formula	space group	theory	result
orthorhombic Sr₂PtGe₃	No. 25	r²SCAN	electron occupation of the 5d subshell per platinum atom 9.2; Pt 5d-band center vs. E_F (occupied states) -3.42 eV; electron occupation of the 4s subshell per germanium atom 1.5; Ge 4s-band center vs. E_F (occupied states) -8.83 eV; electron occupation of the 4p subshell per germanium atom 3.2; Ge 4p-band center vs. E_F (occupied states) -2.95 eV
Ca2Rh4AuSb3	P-4m2	r²SCAN	electron occupation of the 4d subshell per rhodium atom 8.6; Rh 4d-band center vs. E_F (occupied states) -2.51 eV; electron occupation of the 5d subshell per gold atom 9.7; Au 5d-band center vs. E_F (occupied states) -4.68 eV; electron occupation of the 5s subshell per antimony atom 1.6; Sb 5s-band center vs. E_F (occupied states) -10.29 eV
Bi2InTaO7	Imma	r²SCAN	electron occupation of the 5p subshell per indium atom 0.7; indium 5p band centre (filled states only, valence band top at zero) -3.36 eV; electron occupation of the 5d subshell per tantalum atom 2.3; tantalum 5d band centre (filled states only, valence band top at zero) -4.13 eV; electron occupation of the 2p subshell per oxygen atom 5.0; oxygen 2p band centre (filled states only, valence band top at zero) -2.56 eV
orthorhombic Fe₂Pd₃Pt	No. 65	r²SCAN	electron occupation of the 3d subshell per iron atom 6.4; Fe 3d-band center vs. E_F (occupied states) -3.62 eV; electron occupation of the 4d subshell per palladium atom 9.3; Pd 4d-band center vs. E_F (occupied states) -3.28 eV; electron occupation of the 5d subshell per platinum atom 9.1; Pt 5d-band center vs. E_F (occupied states) -3.33 eV
monoclinic UH₂Br₂	No. 12	r2SCAN+rVV10	electron occupation of the 6d subshell per uranium atom 2.4; electron occupation of the 5f subshell per uranium atom 2.9; uranium 5f band centre (filled states only, valence band top at zero) -0.96 eV; electron occupation of the 1s subshell per hydrogen atom 0.9; hydrogen 1s band centre (filled states only, valence band top at zero) -4.04 eV; electron occupation of the 4p subshell per bromine atom 5.1
Ba6Sb2N	Cmce	r2SCAN+rVV10	electron occupation of the 5p subshell per barium atom 6.0; Ba 5p-band center vs. E_F (occupied states) -14.30 eV; electron occupation of the 5s subshell per antimony atom 1.8; Sb 5s-band center vs. E_F (occupied states) -8.84 eV; electron occupation of the 5p subshell per antimony atom 4.8; Sb 5p-band center vs. E_F (occupied states) -2.06 eV
tetragonal LaRhPdAs₂	No. 129	r²SCAN	electron occupation of the 4d subshell per palladium atom 9.3; Pd 4d-band center vs. E_F (occupied states) -3.10 eV; electron occupation of the 4s subshell per arsenic atom 1.5; As 4s-band center vs. E_F (occupied states) -11.65 eV; electron occupation of the 4p subshell per arsenic atom 3.5; As 4p-band center vs. E_F (occupied states) -3.88 eV
monoclinic SrGaOsO₅	No. 15	r²SCAN	electron occupation of the 2p subshell per oxygen atom 5.0; oxygen 2p band centre (filled states only, valence band top at zero) -3.69 eV